compound	space group	case	method	remark	result
H interstitial in an amorphous In-Ga mixed oxide (In:Ga = 1:2 by moles of metal)	-	180-atom supercell, sample 6	HISS + transition-state theory with r2SCAN prefactors	a learned potential made the glass; the activation energy is too high, to judge by measurements	activation energy of the defect diffusion coefficient, charge +1, 100–400 °C 1.24 eV; log10 of the diffusion pre-exponential factor D_0 in cm²/s, charge state +1, 100 to 400 °C -1.4
clean TiN (100) facet	-	reaction Ru(tmm)(CO)3 → Ru(tmm)(CO)2* + CO* (Ru(tmm)(CO)3 = tricarbonyl(trimethylenemethane)ruthenium) at a full inhibitor layer of ethanol (bound by EtOH → C2H5O* + ½ H2; 6.7 per nm²), less one molecule per cell,, 1.78 nm² supercell, gas pressure 10 Pa	transition-state theory on optB88-vdW//r2SCAN+rVV10	not checked against measurements; the product can fall back, so it assumes a further step that takes 1 s; with estimated vibrations	log10 of the site-normalized net reaction rate in s⁻¹ at 150 °C, with competing channels neglected -23.9; log10 of the site-normalized net reaction rate in s⁻¹ at 250 °C, with competing channels neglected -21.9; log10 of the site-normalized net reaction rate in s⁻¹ at 350 °C, with competing channels neglected -20.5
fluorinated (1̄11) surface of monoclinic HfO₂ with 18.3 F atoms per nm²	-	reaction HfCl* + 3 F* → Hf vacancy + HfF3Cl(g) at a top Hf atom (originally bonded to already come out onto the surface, 6.3 Å from its site, and has 6 F), rebuilt surface, 1.31 nm² simulation cell	rev-vdW-DF2//r2SCAN+rVV10	not checked against measurements; the surface has many rebuilt forms, and lower ones may exist; the surface is metastable, as it has a lower form	energy cost of releasing the etch product from the surface into the gas phase 2.21 eV
Al₃Ni	Pnma	chlorine displaced off-center from the aluminum lattice site, 8d Al sublattice	RPBE + defect scattering theory	not checked against measurements	Δρ_0,avg/c in the dilute limit 36.2 μΩ cm per at.%
a-In-Zn-O (cation ratio In:Zn = 1:5)	-	O atom (bonded to 4 Zn; 3.25 Å from the defect) at an O vacancy holding two H (charge +2; as one H on metal and a hydroxyl; the missing O was bonded to 3 In; nearest metals In at 2.1 Å, In at 2.2 Å, In at 2.9 Å, Zn at 3.5 Å and In at 3.6 Å)	LAK on r2SCAN geometries	such values missed their lab check; a learned potential made the glass	¹⁷O NMR quadrupolar coupling parameter C_Q -2.00 MHz
CH₃CHCHC(ads) → CH₂CHCHC(ads) + H(ads) on Si-terminated tetragonal WSi₂(112)	-	-	r2SCAN+rVV10//rev-vdW-DF2	not checked against measurements; the surface itself rearranges	reaction energy for separately adsorbed reactants and products -0.18 eV
gas-phase dissociative electron attachment e⁻ + TaF4(OtBu) → TaF3(OtBu)⁻ + F	-	-	PBE0-D3(BJ)//ωB97X-D3(BJ)	not checked against measurements	thermochemical threshold at 0 K 4.70 eV
amorphous InGaZnO4 of low density (5.24 g/cm³)	-	Ga atom (bonded to 4 O at 1.82 to 1.88 Å) (the lower in coupling of 2 such), defect-free, quenched sample 3	r2SCAN with semicore states	such values missed their lab check; a learned potential made the glass	quadrupole interaction constant C_Q of the ⁷¹Ga nucleus 15.3 MHz
RuAl	Pm3̄m	randomly distributed H interstitials, 6.1 defects per 100 lattice sites, static lattice, directionally averaged	PBEsol + Kubo-Greenwood	not checked against measurements	residual resistivity ρ_0 4.4 μΩ·cm; residual electrical resistivity normalized by defect concentration 0.72 μΩ cm per % of sites
amorphous In-Ga-Zn oxide (In:Ga:Zn = 10:1:1)	-	O atom (bonded to 3 In and 1 Ga; 3.79 Å from the defect) at interstitial H (charge +1; as a hydroxyl; nearest metals Zn at 2.2 Å, In at 2.6 Å, In at 2.7 Å, In at 2.8 Å and In at 2.9 Å)	HSE06 on r2SCAN geometries	such values missed their lab check; a learned potential made the glass; the sign means little, as η is near 1	¹⁷O NMR quadrupolar coupling parameter C_Q -0.65 MHz
amorphous SiO₂ surface carrying 4.1 × 10¹⁴ OH/cm²	-	band of the Si-O stretch of OH bonded to Si (mixed with the motion of the slab's own bonds; bend of OH bonded to Si; the higher in wavenumber of 2 such; 2 modes per cell) at the reacting site before the step O-H* + O-SiMe2(NMe2)* → (O)2SiMe2* + HNMe2 (earlier: SiMe2(NMe2)2 binds at O-H and loses NMe2 as HNMe2), lateral cell size 1.5 nm²	r2SCAN+rVV10	one small patch, and a learned potential made the glass	average interatomic distance in the bonds that stretch 1.599 Å; axial component of the bond's Cartesian interatomic force constant 30.8 eV/Å²; contribution of the assigned motion to the band 60 %
NbN	P6̄m2	vacancy-mediated Co diffusion, substitutional on the Nb site, paired with V_Nb	optB86b-vdW on r2SCAN geometries	the same calculation in r2SCAN missed its lab check	extrinsic diffusion activation energy (fixed vacancy concentration) 2.05 eV
tetragonal BaTiO3	P4mm	N on O's site, on the 2c site with 2 Ti neighbours at a mean 1.99 Å	DD-RSH-CAM	the perfect host is probably unstable at 0 K; an unsure finite-size correction; this method missed its lab check	trap level E_t − E_v (5+/4+) 1.28 eV; trap depth E_c − E_t (5+/4+) 3.08 eV
β-Si₃N₄(0001) slab terminated by 6.0 NH₂ and 6.0 NH per square nanometer of surface	-	Al atom (bonded to 3 C, and to N of the surface) of intact adsorbed AlEt3, at a coverage of 0.67/nm²	r2SCAN ΔSCF on r2SCAN+rVV10 geometries	its lab check passed, but had no case like this; its calibration, in a metal, may not carry over	Al 2p3/2 BE (vs. E_vac of the adsorbate-free surface, one-point calibration to experiment) 75.78 eV
an isolated pair of neutral H and Sb atoms	-	lowest electronic state found, the interaction energy over the bare nuclei's repulsion	scalar-relativistic r2SCAN	not checked against measurements	φ(r = 0.05 Å) 0.648; φ(r = 0.07 Å) 0.566; φ(r = 0.1 Å) 0.470; φ(r = 0.125 Å) 0.406; φ(r = 0.15 Å) 0.355; φ(r = 0.2 Å) 0.283
aniline adsorbed on bare C54-TiSi2(001)	-	coverage 0.64 per nm², intact	r2SCAN+rVV10	the thin slab distorts; the surface is metastable, as it has a lower form; a bond of the surface opens	shortest bond length between an N atom of the adsorbate and an Ti atom of the surface 2.30 Å; largest change in C–N bond distance upon adsorption 0.041 Å; largest change in N–H bond distance upon adsorption 0.012 Å; maximum adsorption-induced C–C bond length change 0.011 Å
CuPtAsS₂	Cmc2₁	r2SCAN-optimized geometry with lattice parameters a < c < b	r2SCAN with spin–orbit coupling	its Fermi surface is small, so slight doping could change this greatly; it has a gap, or nearly one, in some functional, so may be no metal	Fermi velocity averaged over the Fermi surface 2.54 ×10⁵ m/s
free pair of neutral phosphorus and mercury atoms	-	collision: head-on, energy: CM frame, electronic state: lowest found	scalar-relativistic CCSD(T)	not checked against measurements	minimum internuclear distance at a collision energy of 1 eV 2.172 Å; minimum internuclear distance at a collision energy of 3 eV 1.882 Å; minimum internuclear distance at a collision energy of 10 eV 1.610 Å; minimum internuclear distance at a collision energy of 30 eV 1.352 Å; minimum internuclear distance at a collision energy of 100 eV 1.072 Å; minimum internuclear distance at a collision energy of 300 eV 0.837 Å
Mo solute at the (101̄3)[12̄10] symmetrical tilt grain boundary in hcp Ru	-	area per solute atom of 0.67 nm²	DFT-r2SCAN	only its sign was checked against measurements; the host has moments that may be an artifact	ΔW_sep per solute atom (Rice-Wang), as-cleaved solute site, negative for embrittlement 0.24 eV; change in work of separation per unit area (solute left in its as-cleaved position) 0.06 J/m²
gas-phase reaction Al(iPr-amd)I2 → AlHI2 + CH3CH(CH3)NC(CH3)NC(CH3)CH3	-	iPr-amd: N,N'-diisopropylacetamidinate	rev-vdW-DF2//PBE0-D3(BJ)	not checked against measurements	reaction enthalpy Δ_rH at T = 298 K 287.6 kJ mol⁻¹
polar Pca2₁ phase of Hf₀.₅Zr₀.₅O₂ with 6.25 cat.% Ge	-	in-plane cell vectors of the polar phase's (001) plane scaled by -2% biaxial strain, own orientation of lowest energy, one special quasi-random Hf₁₅Zr₁₅Ge₂O₆₄ cell	HSE06 on r2SCAN+rVV10 geometries	not checked against measurements	total energy difference with respect to the Pca2_1 ferroelectric film -16.1 meV per formula unit
the gas-phase reaction InH3(C2H4) → InH3 + C2H4	-	-	ωB97M(2)//PBE0-D3(BJ)	this method missed its lab check	DH_298 (bond dissociation enthalpy) 33.7 kJ mol⁻¹
P42/nmc tetragonal HfO₂ containing 12.5% cerium on the metal sites	-	fully relaxed Hf₂₈Ce₄O₆₄ supercell, one special quasi-random structure	DFT-r2SCAN	the tetragonal cell is distorted, and is tetragonal only on average	min(a_pc, b_pc, c_pc) 5.142 Å; intermediate pseudocubic lattice constant 5.148 Å; longest edge of the pseudocubic cell 5.177 Å
anatase-type TiO₂ with Ti-site co-doping by 1 Zn and 2 Sb per 8 formula units	-	minimum-energy configuration among those examined, symmetry P2, at zero applied stress	r2SCAN+rVV10	not checked against measurements	oxygen character of the valence-band-edge states 0.82; zinc character of the valence-band-edge states 0.13; titanium character of the valence-band-edge states 0.05; fractional contribution of titanium to the conduction band edge 0.98